Relaxed structures from a DFT study of Pt on Ge's site in Ge4Se3S (P-1)

They can include metastable forms and reference structures, such as a clean host or a free molecule. Learned potentials proposed many of the starting structures, and made any amorphous part.

A periodic cell (Ge31PtS8Se24, charge -4), relaxed in r2SCAN+rVV10 with forces of up to 0.12 eV/Å left:
64
Lattice="-11.7588 0.0165 -0.0215 3.5389 -2.9523 -10.8487 -3.7098 -11.5476 0.0072" pbc="T T T"
Ge -5.994 -13.378 -9.677
Ge -11.766 -13.302 -9.665
Ge -9.42 -10.586 -9.495
Ge -6.972 -7.7 -9.515
Ge -4.574 -4.799 -9.482
Ge -3.473 -10.596 -9.388
Ge -1.018 -7.637 -9.433
Ge 1.363 -4.735 -9.403
Se -2.508 -13.758 -9.25
Se -8.455 -13.825 -9.174
Se -6.033 -10.881 -9.227
Se -9.457 -8.048 -9.156
Se -3.539 -8.034 -9.211
Se -7.062 -5.177 -9.174
Se -1.16 -5.081 -9.239
Se -0.084 -10.908 -9.101
S -8.829 -10.971 -7.058
S -3.17 -10.86 -7.057
S -4.038 -5.177 -7.094
Se -7.61 -2.302 -7.06
Se -1.802 -2.226 -7.105
Se -6.476 -8.045 -7.008
Se -0.688 -7.9 -6.967
S -9.968 -5.064 -7.038
Ge -3.044 -13.198 -6.775
Ge -6.4 -10.584 -6.689
Ge -3.95 -7.589 -6.721
Ge -1.66 -4.757 -6.734
Ge -9.988 -7.492 -6.634
Ge -7.58 -4.795 -6.636
Ge -5.081 -1.84 -6.645
Pt -12.427 -10.565 -6.467
Ge -10.499 -10.095 -5.187
Ge -12.569 -12.468 -5.071
Ge -6.896 -12.584 -4.065
Ge -7.852 -7.088 -4.077
Ge -11.186 -4.058 -4.149
Ge -5.496 -3.905 -4.087
Se -10.14 -12.393 -4.019
Ge -4.464 -9.607 -3.981
Ge -2.052 -6.933 -4.029
Se -4.376 -12.165 -3.778
S -7.563 -9.401 -3.798
Se -11.291 -6.586 -3.785
Se -5.353 -6.441 -3.765
S -8.874 -3.901 -3.839
S -3.108 -3.484 -3.768
S -2.068 -9.249 -3.573
Se -11.825 -3.542 -1.654
Se -9.453 -0.63 -1.714
Se -10.764 -9.446 -1.621
Se -8.294 -6.621 -1.553
Se -2.452 -6.331 -1.553
Ge -8.548 -4.045 -1.553
Se -6.029 -3.555 -1.628
Se -3.655 -0.644 -1.6
Ge -7.452 -9.614 -1.491
Se -4.868 -9.3 -1.479
Ge -6.208 -0.958 -1.525
Ge -2.583 -3.802 -1.414
Ge -10.801 -6.996 -1.26
Ge -0.097 -1.025 -1.31
Ge -13.235 -9.726 -1.246
Ge -4.942 -6.762 -1.245

A periodic cell (Ge31PtS8Se24, charge -3, atomic moments summing to 0.7 μB), relaxed in r2SCAN+rVV10 with forces of up to 0.23 eV/Å left:
64
Lattice="-11.7588 0.0165 -0.0215 3.5389 -2.9523 -10.8487 -3.7098 -11.5476 0.0072" pbc="T T T"
Ge -6.067 -13.311 -9.83
Ge -11.821 -13.256 -9.503
Ge -6.976 -7.69 -9.521
Ge -1.033 -7.619 -9.458
Ge -4.607 -4.774 -9.515
Ge -3.488 -10.569 -9.399
Ge 1.343 -4.724 -9.417
Se -6.065 -10.84 -9.262
Ge -9.483 -10.586 -9.342
Se -1.177 -5.057 -9.262
Se -8.502 -13.794 -9.22
Se -2.532 -13.751 -9.185
Se -3.55 -8.009 -9.235
Se -7.085 -5.16 -9.165
Se -9.466 -8.05 -9.15
Se -0.149 -10.881 -8.713
Se -1.856 -2.203 -7.157
S -4.06 -5.14 -7.118
S -8.807 -10.965 -7.004
S -3.285 -10.824 -7.032
Se -6.456 -8.043 -7.017
Se -0.706 -7.82 -6.967
S -9.977 -5.064 -7.041
Se -7.598 -2.3 -7.01
Ge -1.688 -4.719 -6.754
Ge -3.145 -13.174 -6.718
Ge -6.271 -10.575 -6.707
Ge -10.004 -7.463 -6.655
Ge -3.952 -7.539 -6.749
Ge -5.01 -1.847 -6.682
Ge -7.604 -4.807 -6.61
Pt -12.502 -10.394 -6.175
Ge -10.38 -10.069 -5.088
Ge -12.549 -12.53 -5.034
Ge -11.2 -4.056 -4.161
Ge -6.863 -12.643 -4.084
Ge -7.871 -7.085 -4.075
Ge -2.01 -6.961 -4.12
Ge -5.483 -3.92 -4.103
Se -10.137 -12.385 -3.998
Ge -4.434 -9.682 -4.042
S -8.884 -3.893 -3.866
Se -4.347 -12.217 -3.785
S -7.547 -9.397 -3.8
S -1.972 -9.359 -3.799
Se -11.278 -6.598 -3.805
Se -5.366 -6.454 -3.801
S -3.089 -3.533 -3.782
Se -11.826 -3.58 -1.658
Se -9.426 -0.686 -1.73
Se -10.726 -9.45 -1.627
Se -8.317 -6.604 -1.555
Se -2.446 -6.422 -1.598
Ge -8.551 -4.025 -1.57
Se -6.021 -3.564 -1.641
Se -3.608 -0.67 -1.617
Ge -7.375 -9.644 -1.499
Se -4.791 -9.321 -1.511
Ge -6.154 -0.985 -1.494
Ge -13.213 -9.765 -1.38
Ge -2.578 -3.885 -1.428
Ge -10.82 -6.979 -1.273
Ge -4.938 -6.788 -1.307
Ge -0.078 -1.061 -1.296

A periodic cell (Ge31PtS8Se24, charge +2), relaxed in r2SCAN+rVV10 with forces of up to 0.10 eV/Å left:
64
Lattice="-11.7588 0.0165 -0.0215 3.5389 -2.9523 -10.8487 -3.7098 -11.5476 0.0072" pbc="T T T"
Ge -11.808 -13.422 -9.494
Ge -6.942 -7.626 -9.533
Ge -5.793 -13.434 -9.445
Ge -9.342 -10.612 -9.395
Ge -3.469 -10.539 -9.439
Ge -1.05 -7.766 -9.431
Ge -4.453 -4.795 -9.353
Ge 1.391 -4.815 -9.34
Se -5.97 -10.911 -9.172
Se -9.45 -8.066 -9.209
Se -3.571 -8.019 -9.179
Se -8.295 -13.811 -9.12
Se -1.097 -5.237 -9.086
Se -6.985 -5.104 -9.145
Se -2.445 -13.846 -8.856
Se -0.101 -10.987 -8.904
S -8.86 -10.906 -7.044
S -3.113 -10.847 -6.988
Se -6.522 -7.968 -7.031
S -9.927 -5.271 -7.033
S -4.024 -5.132 -6.998
Se -7.523 -2.309 -7.006
Se -0.63 -8.165 -6.878
Se -1.652 -2.214 -6.911
Ge -6.492 -10.49 -6.681
Ge -9.839 -7.689 -6.697
Ge -4.002 -7.545 -6.672
Ge -8.701 -13.308 -6.603
Ge -7.555 -4.894 -6.609
Ge -1.635 -4.769 -6.602
Ge -0.822 -10.657 -6.485
Ge -2.926 -13.143 -6.422
Pt -12.46 -12.858 -5.019
Ge -10.236 -9.706 -4.18
Ge -7.915 -6.912 -4.174
Ge -11.262 -3.976 -4.245
Ge -4.511 -9.616 -4.077
Ge -2.081 -6.813 -4.149
Ge -5.454 -3.945 -4.088
S -8.852 -3.557 -4.056
Ge -3.272 -1.105 -4.053
Se -10.137 -12.29 -4.046
Se -4.486 -12.205 -3.919
S -2.093 -9.22 -3.877
Se -11.291 -6.483 -3.871
S -7.879 -9.329 -3.803
Se -5.407 -6.5 -3.81
S -3.082 -3.501 -3.76
Se -9.399 -0.688 -2.593
Se -11.8 -3.557 -1.765
Ge -13.307 -9.858 -1.685
Se -10.812 -9.349 -1.714
Se -8.408 -6.342 -1.699
Se -4.947 -9.353 -1.556
Se -2.489 -6.434 -1.623
Ge -8.535 -3.777 -1.583
Se -5.994 -3.546 -1.632
Ge 0.033 -1.045 -1.605
Se -3.669 -0.629 -1.572
Ge -6.217 -1.02 -1.455
Ge -7.496 -9.638 -1.422
Ge -10.895 -6.791 -1.373
Ge -2.578 -3.89 -1.409
Ge -5.003 -6.8 -1.315

A periodic cell (Ge31PtS8Se24), relaxed in r2SCAN+rVV10 with forces of up to 0.13 eV/Å left:
64
Lattice="-11.7588 0.0165 -0.0215 3.5389 -2.9523 -10.8487 -3.7098 -11.5476 0.0072" pbc="T T T"
Ge -6.949 -7.613 -9.567
Ge -11.671 -13.426 -9.5
Ge -5.804 -13.409 -9.467
Ge -9.283 -10.525 -9.462
Ge -3.437 -10.528 -9.474
Ge -1.067 -7.659 -9.516
Ge -4.478 -4.792 -9.399
Ge 1.397 -4.82 -9.374
Se -8.308 -13.792 -9.197
Se -5.942 -10.887 -9.213
Se -0.035 -10.901 -9.2
Se -9.447 -7.992 -9.226
Se -3.57 -8.014 -9.21
Se -7.013 -5.095 -9.226
Se -1.132 -5.13 -9.195
Se -2.4 -13.83 -9.038
S -8.851 -10.877 -7.081
S -2.968 -10.881 -7.076
Se -0.63 -8.016 -7.009
Se -6.52 -7.939 -7.045
S -9.955 -5.124 -7.032
S -4.043 -5.128 -7.041
Se -7.564 -2.15 -7.017
Se -1.66 -2.192 -6.927
Ge -8.775 -13.291 -6.713
Ge -2.95 -13.189 -6.657
Ge -12.302 -10.537 -6.717
Ge -6.467 -10.471 -6.711
Ge -9.872 -7.559 -6.702
Ge -4.007 -7.545 -6.7
Ge -1.64 -4.776 -6.692
Ge -7.571 -4.689 -6.668
Pt -10.253 -1.638 -4.346
Ge -10.12 -9.84 -4.192
Ge -7.901 -6.915 -4.171
Ge -7.199 -12.588 -4.065
Ge -4.376 -9.609 -4.066
Ge -2.023 -6.896 -4.137
Ge 0.387 -4.048 -4.148
Ge -5.532 -3.912 -4.098
S -8.954 -3.625 -4.054
Se -9.96 -12.345 -3.891
S -7.769 -9.316 -3.803
S -1.997 -9.29 -3.836
Se -11.281 -6.62 -3.842
Se -5.41 -6.467 -3.834
S -3.184 -3.439 -3.779
Se -4.307 -12.112 -3.732
Se -9.444 -0.832 -2.108
Se -10.739 -9.466 -1.702
Se -8.378 -6.411 -1.689
Se -11.895 -3.616 -1.654
Ge -13.263 -9.838 -1.583
Se -4.877 -9.265 -1.573
Se -2.496 -6.399 -1.644
Ge -8.59 -3.842 -1.632
Se -6.046 -3.566 -1.624
Se -3.504 -0.6 -1.53
Ge -7.398 -9.602 -1.416
Ge -10.849 -6.925 -1.361
Ge -2.654 -3.868 -1.421
Ge -6.058 -1.013 -1.387
Ge -4.992 -6.741 -1.324
Ge -0.078 -1.11 -1.215

A periodic cell (Ge31PtS8Se24, charge -2), relaxed in r2SCAN+rVV10 with forces of up to 0.13 eV/Å left:
64
Lattice="-11.7588 0.0165 -0.0215 3.5389 -2.9523 -10.8487 -3.7098 -11.5476 0.0072" pbc="T T T"
Ge -5.892 -13.482 -9.498
Ge -11.872 -13.337 -9.5
Ge -6.989 -7.701 -9.503
Ge -9.403 -10.633 -9.38
Ge -1.044 -7.614 -9.423
Ge -4.542 -4.867 -9.425
Ge 1.323 -4.656 -9.441
Se -8.457 -13.874 -9.305
Ge -3.344 -10.63 -9.278
Se -1.193 -5.047 -9.25
Se -5.91 -10.926 -9.244
Se -9.479 -8.086 -9.19
Se -3.556 -8.052 -9.21
Se -7.065 -5.168 -9.235
Se -2.538 -13.74 -8.975
Se -0.098 -10.919 -8.87
S -8.758 -11.015 -7.053
S -4.095 -5.182 -7.064
S -9.968 -5.127 -7.077
Se -6.504 -8.035 -7.022
Se -0.709 -7.791 -6.963
Se -7.572 -2.297 -6.998
Se -1.967 -2.185 -7.026
S -3.075 -10.838 -6.877
Ge -6.383 -10.596 -6.767
Ge -4.87 -1.879 -6.778
Ge -3.989 -7.594 -6.736
Ge -9.998 -7.525 -6.694
Ge -7.606 -4.84 -6.704
Ge -1.719 -4.693 -6.744
Ge -2.866 -13.192 -6.181
Ge -12.489 -10.638 -6.148
Pt -12.436 -12.869 -5.042
Ge -10.071 -9.855 -4.19
Ge -2.067 -6.828 -4.166
Ge -11.183 -4.06 -4.248
Ge -7.078 -12.607 -4.077
Ge -4.466 -9.661 -4.117
Ge -7.955 -6.912 -4.072
Ge -5.537 -3.911 -4.079
Se -9.95 -12.343 -3.853
Se -4.469 -12.199 -3.906
S -2.048 -9.23 -3.865
S -8.842 -3.866 -3.897
Se -11.304 -6.573 -3.839
Se -5.452 -6.466 -3.793
S -3.161 -3.476 -3.788
S -7.744 -9.36 -3.734
Se -9.354 -0.753 -2.628
Se -11.828 -3.543 -1.779
Ge -13.257 -9.954 -1.666
Se -10.767 -9.429 -1.732
Se -4.852 -9.307 -1.576
Se -8.377 -6.517 -1.567
Se -2.488 -6.401 -1.636
Se -6.005 -3.6 -1.601
Ge 0.069 -1.033 -1.599
Se -3.521 -0.659 -1.551
Ge -8.558 -3.932 -1.539
Ge -2.596 -3.847 -1.449
Ge -7.367 -9.666 -1.342
Ge -10.879 -6.917 -1.327
Ge -4.979 -6.774 -1.3
Ge -6.076 -1.047 -1.339

A periodic cell (Ge31PtS8Se24, charge -1, atomic moments summing to 0.7 μB), relaxed in r2SCAN+rVV10 with forces of up to 0.16 eV/Å left:
64
Lattice="-11.7588 0.0165 -0.0215 3.5389 -2.9523 -10.8487 -3.7098 -11.5476 0.0072" pbc="T T T"
Ge -5.85 -13.494 -9.462
Ge -11.871 -13.343 -9.469
Ge -6.982 -7.683 -9.507
Ge -9.393 -10.628 -9.377
Ge -1.049 -7.669 -9.419
Ge -4.523 -4.86 -9.412
Ge 1.34 -4.69 -9.415
Se -8.409 -13.868 -9.261
Ge -3.362 -10.621 -9.319
Se -5.914 -10.941 -9.249
Se -9.476 -8.083 -9.193
Se -3.562 -8.056 -9.216
Se -7.051 -5.152 -9.203
Se -1.171 -5.104 -9.212
Se -2.519 -13.761 -8.907
Se -0.097 -10.931 -8.83
S -8.761 -10.995 -7.056
S -9.972 -5.179 -7.065
S -4.086 -5.175 -7.055
Se -6.506 -8.033 -7.028
Se -7.554 -2.296 -6.98
Se -1.883 -2.201 -6.977
S -3.102 -10.832 -6.906
Se -0.698 -7.899 -6.926
Ge -6.383 -10.587 -6.77
Ge -4.899 -1.854 -6.752
Ge -9.964 -7.577 -6.687
Ge -3.992 -7.589 -6.737
Ge -7.607 -4.86 -6.675
Ge -1.703 -4.721 -6.718
Ge -2.88 -13.178 -6.204
Ge -12.529 -10.631 -6.214
Pt -12.417 -12.882 -4.995
Ge -11.213 -4.033 -4.253
Ge -10.118 -9.829 -4.199
Ge -2.066 -6.823 -4.171
Ge -7.033 -12.63 -4.08
Ge -4.467 -9.648 -4.116
Ge -7.948 -6.909 -4.104
Ge -5.517 -3.918 -4.088
Se -9.974 -12.319 -3.907
Se -4.455 -12.203 -3.907
S -2.05 -9.235 -3.878
Se -11.299 -6.538 -3.853
S -8.866 -3.791 -3.947
S -7.795 -9.346 -3.769
Se -5.439 -6.472 -3.806
S -3.137 -3.498 -3.78
Se -9.348 -0.735 -2.595
Se -11.826 -3.547 -1.78
Ge -13.267 -9.92 -1.669
Se -10.777 -9.406 -1.738
Se -4.881 -9.321 -1.581
Se -8.389 -6.466 -1.607
Se -2.497 -6.416 -1.641
Ge -8.561 -3.887 -1.564
Se -6.008 -3.581 -1.615
Ge 0.069 -1.038 -1.591
Se -3.549 -0.649 -1.566
Ge -7.405 -9.657 -1.38
Ge -2.595 -3.864 -1.436
Ge -6.108 -1.033 -1.388
Ge -10.885 -6.883 -1.34
Ge -4.995 -6.783 -1.315

A periodic cell (Ge31PtS8Se24, charge +1, atomic moments summing to 0.8 μB), relaxed in r2SCAN+rVV10 with forces of up to 0.11 eV/Å left:
64
Lattice="-11.7588 0.0165 -0.0215 3.5389 -2.9523 -10.8487 -3.7098 -11.5476 0.0072" pbc="T T T"
Ge -11.821 -13.408 -9.485
Ge -6.947 -7.635 -9.522
Ge -5.834 -13.439 -9.446
Ge -9.35 -10.617 -9.395
Ge -3.467 -10.551 -9.43
Ge -1.054 -7.742 -9.425
Ge -4.47 -4.802 -9.36
Ge 1.392 -4.806 -9.356
Se -5.979 -10.909 -9.193
Se -9.457 -8.069 -9.219
Se -3.576 -8.022 -9.189
Se -7 -5.11 -9.153
Se -8.341 -13.817 -9.135
Se -1.11 -5.208 -9.123
Se -2.468 -13.836 -8.912
Se -0.105 -10.975 -8.914
S -8.852 -10.904 -7.044
S -3.126 -10.86 -7.003
Se -6.522 -7.974 -7.023
S -9.933 -5.256 -7.036
S -4.036 -5.135 -7.007
Se -7.537 -2.3 -6.983
Se -0.644 -8.124 -6.886
Se -1.713 -2.214 -6.935
Ge -6.475 -10.506 -6.698
Ge -9.861 -7.676 -6.702
Ge -4 -7.549 -6.688
Ge -8.701 -13.304 -6.614
Ge -7.566 -4.889 -6.615
Ge -1.643 -4.757 -6.638
Ge -0.827 -10.662 -6.46
Ge -2.927 -13.184 -6.415
Pt -12.428 -12.881 -4.988
Ge -10.203 -9.732 -4.178
Ge -7.922 -6.909 -4.152
Ge -11.258 -3.981 -4.247
Ge -4.502 -9.618 -4.075
Ge -2.086 -6.806 -4.139
Ge -5.452 -3.933 -4.089
Ge -6.979 -12.64 -4.048
Se -10.063 -12.275 -4.002
S -8.87 -3.627 -4.029
Se -4.472 -12.195 -3.913
S -2.085 -9.214 -3.874
Se -11.298 -6.486 -3.869
S -7.854 -9.325 -3.789
Se -5.413 -6.488 -3.807
S -3.081 -3.503 -3.76
Se -9.373 -0.701 -2.59
Se -11.807 -3.547 -1.765
Ge -13.296 -9.871 -1.683
Se -10.804 -9.353 -1.712
Se -8.397 -6.365 -1.672
Se -4.931 -9.332 -1.556
Se -2.486 -6.431 -1.613
Ge -8.543 -3.795 -1.588
Se -5.999 -3.544 -1.633
Ge 0.052 -1.035 -1.601
Se -3.627 -0.629 -1.564
Ge -7.474 -9.639 -1.402
Ge -10.89 -6.801 -1.371
Ge -2.579 -3.881 -1.408
Ge -6.178 -1.013 -1.447
Ge -5 -6.785 -1.31

A periodic cell (Ge31PtS8Se24), relaxed in r2SCAN+rVV10 with forces of up to 0.14 eV/Å left:
64
Lattice="-11.7588 0.0165 -0.0215 3.5389 -2.9523 -10.8487 -3.7098 -11.5476 0.0072" pbc="T T T"
Ge -11.808 -13.308 -9.467
Ge -1.046 -7.657 -9.464
Ge -6.951 -7.642 -9.524
Ge -5.78 -13.445 -9.423
Ge -9.379 -10.588 -9.416
Ge -3.411 -10.561 -9.394
Ge -4.45 -4.821 -9.388
Ge 1.393 -4.716 -9.407
Se -8.307 -13.837 -9.161
Se -5.943 -10.912 -9.224
Se -9.458 -8.043 -9.218
Se -3.565 -8.018 -9.216
Se -6.984 -5.102 -9.184
Se -1.121 -5.093 -9.234
Se -2.443 -13.758 -8.902
Se -0.098 -10.896 -8.909
S -8.812 -10.914 -7.072
S -9.922 -5.172 -7.085
S -3.104 -10.806 -6.97
Se -6.52 -7.991 -7.035
Se -0.704 -7.895 -6.963
S -3.995 -5.147 -7.037
Se -7.539 -2.269 -6.966
Se -1.636 -2.202 -6.905
Ge -8.682 -13.303 -6.652
Ge -6.432 -10.525 -6.741
Ge -9.954 -7.58 -6.716
Ge -3.989 -7.558 -6.726
Ge -7.559 -4.86 -6.662
Ge -1.576 -4.799 -6.713
Ge -2.863 -13.095 -6.389
Ge -12.507 -10.556 -6.305
Pt -12.439 -12.867 -5.013
Ge -10.217 -9.757 -4.208
Ge -11.212 -4.031 -4.229
Ge -4.513 -9.633 -4.099
Ge -7.971 -6.878 -4.102
Ge -2.095 -6.824 -4.133
Ge -5.475 -3.941 -4.106
Ge -3.253 -1.124 -4.096
Se -10.092 -12.297 -4.031
Se -4.452 -12.206 -3.912
S -2.099 -9.236 -3.882
Se -11.323 -6.533 -3.854
S -8.88 -3.828 -3.947
S -7.883 -9.338 -3.803
Se -5.438 -6.484 -3.805
S -3.098 -3.534 -3.767
Se -9.371 -0.755 -2.597
Se -11.82 -3.577 -1.75
Ge -13.289 -9.922 -1.691
Se -10.805 -9.402 -1.72
Se -4.938 -9.337 -1.577
Se -8.395 -6.496 -1.594
Se -2.508 -6.427 -1.623
Ge -8.564 -3.919 -1.579
Se -6.019 -3.571 -1.648
Ge 0.063 -1.07 -1.592
Se -3.646 -0.656 -1.608
Ge -6.2 -1.043 -1.472
Ge -7.481 -9.666 -1.424
Ge -2.594 -3.87 -1.412
Ge -10.901 -6.871 -1.347
Ge -5.015 -6.793 -1.304

A periodic cell (Ge31PtS8Se24, charge -1, atomic moments summing to 0.7 μB), relaxed in r2SCAN+rVV10 with forces of up to 0.13 eV/Å left:
64
Lattice="-11.7588 0.0165 -0.0215 3.5389 -2.9523 -10.8487 -3.7098 -11.5476 0.0072" pbc="T T T"
Ge -5.76 -13.498 -9.459
Ge -11.782 -13.332 -9.532
Ge -6.915 -7.7 -9.542
Ge -0.984 -7.673 -9.464
Ge -9.349 -10.625 -9.417
Ge -3.335 -10.62 -9.361
Ge -4.417 -4.865 -9.418
Ge 1.428 -4.704 -9.448
Se -5.883 -10.955 -9.25
Se -1.082 -5.102 -9.263
Se -8.304 -13.876 -9.25
Se -9.418 -8.08 -9.227
Se -3.506 -8.061 -9.238
Se -6.95 -5.164 -9.239
Se -2.428 -13.767 -8.938
Se -0.057 -10.928 -8.905
S -8.744 -10.976 -7.082
Se -6.458 -8.03 -7.061
S -9.882 -5.176 -7.106
S -3.979 -5.195 -7.064
Se -0.652 -7.865 -6.984
Se -7.485 -2.3 -7.027
Se -1.73 -2.235 -6.968
S -3.055 -10.851 -6.949
Ge -6.364 -10.576 -6.774
Ge -3.933 -7.606 -6.756
Ge -1.576 -4.785 -6.755
Ge -9.919 -7.581 -6.724
Ge -7.513 -4.87 -6.72
Ge -4.891 -1.831 -6.746
Ge -2.813 -13.17 -6.327
Ge -12.463 -10.618 -6.235
Pt -12.369 -12.878 -5.067
Ge -11.114 -4.102 -4.281
Ge -10.105 -9.844 -4.234
Ge -2.038 -6.855 -4.174
Ge -4.458 -9.681 -4.131
Ge -7.952 -6.881 -4.097
Ge -5.443 -3.95 -4.11
Ge -3.237 -1.135 -4.127
Se -9.98 -12.361 -3.995
Se -4.42 -12.241 -3.932
S -2.042 -9.267 -3.897
Se -11.262 -6.607 -3.871
S -8.767 -3.943 -3.937
S -7.786 -9.382 -3.812
Se -5.418 -6.497 -3.837
S -3.057 -3.543 -3.8
Se -9.315 -0.792 -2.657
Se -10.758 -9.467 -1.76
Se -11.753 -3.605 -1.808
Ge -13.247 -9.987 -1.705
Se -2.461 -6.459 -1.655
Se -4.879 -9.351 -1.605
Se -8.342 -6.55 -1.585
Ge -8.498 -3.965 -1.572
Se -5.943 -3.62 -1.645
Ge 0.122 -1.1 -1.622
Se -3.551 -0.69 -1.621
Ge -2.527 -3.905 -1.458
Ge -6.101 -1.077 -1.458
Ge -7.415 -9.691 -1.441
Ge -10.855 -6.948 -1.354
Ge -4.97 -6.811 -1.345

A periodic cell (Ge31PtS8Se24, charge -1, atomic moments summing to 0.7 μB), relaxed in r2SCAN+rVV10 with forces of up to 0.14 eV/Å left:
64
Lattice="-11.7588 0.0165 -0.0215 3.5389 -2.9523 -10.8487 -3.7098 -11.5476 0.0072" pbc="T T T"
Ge -5.904 -13.428 -9.555
Ge -6.994 -7.629 -9.588
Ge -11.77 -13.44 -9.546
Ge -9.371 -10.549 -9.46
Ge -1.072 -7.733 -9.466
Ge -4.562 -4.79 -9.493
Ge -3.47 -10.591 -9.429
Ge 1.349 -4.84 -9.438
Se -8.405 -13.799 -9.224
Se -2.509 -13.849 -9.225
Se -5.994 -10.91 -9.189
Se -0.098 -10.948 -9.202
Se -3.582 -8.056 -9.231
Se -9.493 -8.011 -9.246
Se -1.163 -5.207 -9.217
Se -7.071 -5.111 -9.236
S -3.077 -10.951 -7.051
S -8.941 -10.861 -7.075
Se -6.557 -7.978 -7.064
S -9.966 -5.157 -7.079
S -4.074 -5.148 -7.112
Se -1.779 -2.261 -7.042
Se -7.703 -2.189 -7.046
Se -0.669 -8.062 -6.929
Ge -6.541 -10.505 -6.69
Ge -9.879 -7.578 -6.702
Ge -4.041 -7.55 -6.742
Ge -1.695 -4.79 -6.722
Ge -7.597 -4.719 -6.674
Ge 0.731 -1.846 -6.715
Ge -8.933 -13.254 -6.646
Ge -0.744 -10.598 -6.596
Pt -12.459 -11.073 -4.222
Ge -1.975 -6.991 -4.213
Ge -11.18 -3.99 -4.233
Ge -10.271 -9.693 -4.112
Ge -4.502 -9.722 -4.076
Ge -7.896 -6.921 -4.107
Ge -5.471 -3.921 -4.136
Ge -3.16 -1.134 -4.131
Se -10.234 -12.254 -4.035
Se -4.361 -12.256 -3.852
S -8.898 -3.679 -3.94
S -7.706 -9.318 -3.796
Se -11.261 -6.566 -3.843
Se -5.381 -6.449 -3.845
S -3.077 -3.551 -3.816
S -2.119 -9.371 -3.562
Se -9.418 -0.641 -1.899
Se -2.455 -6.458 -1.707
Se -11.817 -3.57 -1.727
Se -6.005 -3.553 -1.676
Se -3.625 -0.679 -1.657
Se -10.688 -9.374 -1.567
Se -4.889 -9.337 -1.587
Se -8.32 -6.487 -1.607
Ge -8.554 -3.905 -1.637
Ge -2.569 -3.918 -1.469
Ge -6.158 -1.023 -1.519
Ge -7.425 -9.666 -1.447
Ge -0.12 -1.064 -1.386
Ge -10.811 -6.852 -1.32
Ge -4.941 -6.798 -1.341
Ge -13.168 -9.836 -1.026

A periodic cell (Ge31PtS8Se24), relaxed in r2SCAN+rVV10 with forces of up to 0.16 eV/Å left:
64
Lattice="-11.7588 0.0165 -0.0215 3.5389 -2.9523 -10.8487 -3.7098 -11.5476 0.0072" pbc="T T T"
Ge -5.889 -13.488 -9.479
Ge -11.893 -13.416 -9.475
Ge -6.982 -7.662 -9.513
Ge -9.382 -10.644 -9.375
Ge -3.427 -10.621 -9.376
Ge -1.055 -7.764 -9.399
Ge -4.555 -4.84 -9.408
Ge 1.348 -4.782 -9.372
Se -8.434 -13.85 -9.23
Se -5.961 -10.939 -9.246
Se -9.476 -8.1 -9.202
Se -3.57 -8.065 -9.209
Se -7.076 -5.14 -9.161
Se -1.154 -5.219 -9.135
Se -2.533 -13.835 -8.928
Se -0.125 -10.986 -8.85
S -8.804 -10.971 -7.051
S -4.116 -5.167 -7.056
S -3.156 -10.853 -6.959
Se -6.514 -8.024 -7.028
S -9.984 -5.244 -7.024
Se -7.577 -2.303 -6.972
Se -1.895 -2.215 -6.992
Ge -6.425 -10.577 -6.753
Se -0.654 -8.14 -6.849
Ge -9.88 -7.657 -6.677
Ge -4.009 -7.58 -6.726
Ge -1.744 -4.714 -6.674
Ge -4.946 -1.835 -6.716
Ge -7.621 -4.877 -6.617
Ge -0.874 -10.698 -6.39
Ge -2.952 -13.238 -6.243
Pt -12.41 -12.861 -4.974
Ge -11.269 -3.955 -4.256
Ge -10.101 -9.772 -4.167
Ge -2.061 -6.796 -4.172
Ge -7.015 -12.596 -4.073
Ge -4.443 -9.616 -4.102
Ge -7.901 -6.906 -4.145
Ge -5.487 -3.89 -4.086
S -8.885 -3.59 -4.032
Se -9.927 -12.252 -3.886
Se -4.43 -12.173 -3.923
S -2.025 -9.208 -3.879
Se -11.283 -6.455 -3.877
S -7.772 -9.304 -3.751
Se -5.41 -6.451 -3.813
S -3.115 -3.473 -3.781
Se -9.316 -0.684 -2.586
Se -11.817 -3.513 -1.773
Ge -13.244 -9.855 -1.679
Se -10.759 -9.328 -1.717
Se -8.39 -6.32 -1.676
Se -4.85 -9.3 -1.57
Se -2.475 -6.394 -1.638
Ge -8.545 -3.745 -1.589
Se -5.993 -3.528 -1.617
Ge 0.086 -0.997 -1.609
Se -3.509 -0.617 -1.551
Ge -7.373 -9.633 -1.361
Ge -10.872 -6.785 -1.373
Ge -2.591 -3.843 -1.436
Ge -6.067 -0.983 -1.381
Ge -4.974 -6.761 -1.328
